Calculations on monoclinic Sn2SiGeS4Se4 in C2, no. 5 with r²SCAN yield a calculated band gap of 2.19 eV.
With r²SCAN, we obtain for trigonal Al2GaP3 in P3m1, no. 156 a calculated band gap of 1.87 eV.